Simulation summary

PBEsol on HSE06 geometries gives the Be–Mg complex (Be(C)–Mg(C)) in C (space group Fd-3m) (charge +1, spin 1/2, about Cs symmetry, nucleus: C with 4 C at 1.48 to 1.55 Å, 1.48 Å from the atom with the most spin, mean of 2 alike) an isotropic ¹³C hyperfine coupling a of -8.84 MHz, an axial ¹³C hyperfine coupling b (A∥ = a + 2b) of 1.34 MHz and a net spin on the atom (in its Voronoi cell) of 0.004 electrons. PBEsol on HSE06 geometries gives Ag on Si's site in 3C-SiC (space group F-43m) (3C polytype, charge -1, spin 1, about C3v symmetry, nucleus: C with 4 Si at 1.87 to 1.89 Å, 2.91 Å from the atom with the most spin, mean of 3 alike) an isotropic ¹³C hyperfine coupling a of 2.63 MHz, an axial ¹³C hyperfine coupling b (A∥ = a + 2b) of 1.43 MHz and a net spin on the atom (in its Voronoi cell) of 0.025 electrons.